At the PET-OMat-S (machine-learned potential) level, SrPbWMoO8 in I-4 shows a shear modulus (Hill average) of 25.76 GPa, a Young's modulus (Hill average) of 68.10 GPa, an elastic constant C11 of 102.8 GPa, an elastic constant C12 of 56.58 GPa, an elastic constant C13 of 42.75 GPa and an elastic constant C33 of 88.21 GPa.
At the rVV10 level, Ge2SeS in Cm (remark: doubtful: it relaxed to a cell whose proportions differ from the given one's by over 8%) shows a shear modulus (Hill average) of 18.53 GPa, a Young's modulus (Hill average) of 46.43 GPa, a highest zone-centre vibration of the computed cell of 293.2 cm⁻¹, an energy of mixing from GeSe and GeS in the R-3m structure of 1.443 meV/atom and a Poisson's ratio (Hill average) of 0.253.
At the PET-OMat-S (machine-learned potential) level, MgSnSbBi in #160 shows a shear modulus (Hill average) of 7.39 GPa, a Young's modulus (Hill average) of 20.45 GPa, an elastic constant C11 of 45.16 GPa, an elastic constant C12 of 32.03 GPa, an elastic constant C13 of 20.02 GPa and an elastic constant C33 of 36.90 GPa.
At the GGA-PBEsol level, Zn7S4Te3 in #160 shows a shear modulus (Hill average) of 28.45 GPa, a Young's modulus (Hill average) of 74.05 GPa, an elastic constant C11 of 105.7 GPa, an elastic constant C12 of 41.11 GPa and an elastic constant C13 of 36.87 GPa.
At the PET-OMat-S (machine-learned potential) level, Fe3Al2Ge in P-3m1 shows a shear modulus (Hill average) of 90.37 GPa, a Young's modulus (Hill average) of 230.9 GPa, an elastic constant C11 of 312.3 GPa, an elastic constant C12 of 114.0 GPa, an elastic constant C13 of 92.95 GPa and an elastic constant C33 of 332.7 GPa.
According to MACE-MPA-0 (machine-learned potential), Ag2TlPBr6 in R-3 has a shear modulus (Hill average) of 4.82 GPa, a Young's modulus (Hill average) of 12.84 GPa, an elastic constant C11 of 28.22 GPa, an elastic constant C12 of 14.23 GPa, an elastic constant C13 of 7.23 GPa and an elastic constant C33 of 13.05 GPa.
At the GGA-PBEsol level, LiNaAl2S4 in #82 shows a shear modulus (Hill average) of 15.11 GPa, a Young's modulus (Hill average) of 40.37 GPa, an elastic constant C11 of 74.28 GPa, an elastic constant C12 of 29.00 GPa and an elastic constant C13 of 37.15 GPa.
At the DFT-LDA level, CsRbPtH2 in R3m shows a shear modulus (Hill average) of 4.87 GPa, a Young's modulus (Hill average) of 13.37 GPa, an elastic constant C11 of 25.21 GPa, an elastic constant C12 of 15.93 GPa and an elastic constant C13 of 11.10 GPa.
According to PET-OMAD-S (machine-learned potential), LiIrGa2 in Fm-3m has a shear modulus (Hill average) of 33.90 GPa, a Young's modulus (Hill average) of 93.43 GPa, an elastic constant C11 of 137.6 GPa, an elastic constant C12 of 122.8 GPa, an elastic constant C44 of 81.02 GPa and a Poisson's ratio (Hill average) of 0.378.
According to GGA-PBEsol, CaHfN2 in #166 has a shear modulus (Hill average) of 140.5 GPa, a Young's modulus (Hill average) of 335.5 GPa, an elastic constant C11 of 396.3 GPa, an elastic constant C12 of 88.17 GPa and an elastic constant C13 of 78.38 GPa.
At the MACE-MPA-0 (machine-learned potential) level, LuScTe in #129 shows a shear modulus (Hill average) of 20.82 GPa, a Young's modulus (Hill average) of 57.25 GPa, an elastic constant C11 of 84.14 GPa, an elastic constant C12 of 80.39 GPa, an elastic constant C13 of 56.16 GPa and an elastic constant C33 of 137.2 GPa.
According to PET-MAD-S 1.6 (machine-learned potential), Ca2AuO2Br in #166 has a shear modulus (Hill average) of 24.13 GPa, a Young's modulus (Hill average) of 64.10 GPa, an elastic constant C11 of 102.7 GPa, an elastic constant C12 of 48.85 GPa, an elastic constant C13 of 35.51 GPa and an elastic constant C33 of 113.9 GPa.